Simulation summary

Calculations on the gas-phase reaction [GaHCl2]2 → 2 GaHCl2 with a collision-limit estimate on CCSD(T)//PBE0-D3(BJ) (remark: not checked against measurements) yield an upper bound on log10(k∞/s⁻¹) at 200 °C of 7.6, an upper bound on log10(k∞/s⁻¹) at 300 °C of 9.5 and an upper bound on log10(k∞/s⁻¹) at 400 °C of 10.8. With r²SCAN+rVV10, we obtain for the band of the N-H stretch of hydrogen-bonded NH bonded to two Si (one mode per cell) at the reacting site after the step N-HfCl3* + NH3 → N-HfCl2(NH2)* + HCl (earlier: HfCl4 binds at N-H and loses Cl as HCl) on β-Si3N4(0001) with surface densities of 6.0 nm⁻² for NH2 and 6.0 nm⁻² for NH (1.5 nm² cell) (remark: the product may have lower forms) a mean bond length ⟨r⟩ of the stretching bonds of 1.034 angstrom, an axial component of the bond's Cartesian interatomic force constant of 32.3 eV/Å² and a H···N hydrogen bond distance of 1.82 angstrom. With HSE06 on r²SCAN geometries, we obtain for a Ga atom (bonded to 4 O; 3.50 Å from the defect) at an O vacancy holding one H (charge -1; as H on metal; the missing O was bonded to 1 In and 2 Ga; nearest metals Ga at 1.9 Å, Ga at 2.1 Å, In at 2.2 Å, In at 3.5 Å and Ga at 3.7 Å) in non-crystalline In-Ga oxide of metal composition In:Ga = 1:1 (remark: such values missed their lab check; a learned potential made the glass; metals trap two of the electrons, and in HSE06 such forms are almost never as stable as charge +1) a C_Q(⁷¹Ga) of 25.1 MHz. Calculations on the gas-phase ion-pair formation e⁻ + Ga(vinyl) → Ga⁺ + C2H3⁻ + e⁻ with B2GP-PLYP-D3(BJ)//ωB97X-D3(BJ) (remark: not checked against measurements) yield a thermochemical threshold Eth(0 K) of 8.42 eV. Calculations on a Zn atom (bonded to 4 O; 3.43 Å from the defect) at interstitial H (charge +1; as a hydroxyl; nearest metals Ga at 2.5 Å, In at 2.7 Å, In at 2.7 Å, In at 2.8 Å and Zn at 3.1 Å) in amorphous InGaZnO4 of low density (5.53 g/cm³) with HSE06 on r²SCAN geometries (remark: such values missed their lab check; a learned potential made the glass) yield a ⁶⁷Zn quadrupole coupling constant (C_Q) of 25.4 MHz. With HSE06 ΔSCF on r²SCAN geometries, we obtain for O_Si in Si (charge 0, atom: O with 2 Si at 1.69 Å, part of the defect) (remark: such values missed their lab check; one k-point can split like atoms by about 0.3 eV) an O 1s BE shift referenced to the O_i defect with charge 0 of 0.22 eV. With transition-state theory on r²SCAN+rVV10, we obtain for tricarbonyl(cycloheptatriene)molybdenum adsorbed on a full inhibitor layer of ethanol (bound by EtOH → C2H5O* + ½ H2; 5.9 per nm²) on clean Mo(110) (1.54 nm² cell) (remark: not checked against measurements; it binds more strongly between the inhibitors; with estimated vibrations) a log10[k_des,mol (s⁻¹)] at 150 °C of 12.5. With PBEsol ΔSCF on r²SCAN+rVV10 geometries, we obtain for an O atom (bonded to C and Ta; one of 5 alike) of intact adsorbed Ta(OEt)5 on silanol-terminated SiO2 (α-cristobalite, (101) face) with 4.9 single ≡Si–OH sites per nm² (coverage 0.61 per nm²) (remark: not checked against measurements) a core-level O 1s binding-energy shift (relative to O bonded to C and Ta in gaseous Ta(OEt)5) of -0.32 eV.